First-principles data

When an orthorhombic (Pca2_1) Hf0.5Zr0.5O2(001) ferroelectric capacitor with Mo(110) electrodes at zero bias (8 cation planes thick, ordered alloy, bcc Mo strained to fit the film, single domain, polarization counted from cubic fluorite, with Si in place of all the outermost cations at its top interface, polarized away from the top interface, planes counted from the interface that the polarization points away from) is calculated with r2SCAN+rVV10 (remark: not checked against measurements), the mean cation Bader charge q_Bader in cation plane 7 is 2.66 e and the mean cation Bader charge q_Bader in cation plane 8 is 2.27 e.
We ran r2SCAN+rVV10 on an orthorhombic (Pca2_1) Hf0.5Zr0.5O2(001) ferroelectric capacitor with W(110) electrodes at zero bias (8 cation planes thick, ordered alloy, bcc W strained to fit the film, abrupt single-domain model, polarization counted from cubic fluorite, with 1/2 H added for each outermost cation at its top interface, polarized away from the top interface, planes counted from the interface that the polarization points away from) (remark: not checked against measurements) and found that its mean cation Bader charge q_Bader in cation plane 7 is 2.66 e and its mean cation Bader charge q_Bader in cation plane 8 is 2.29 e.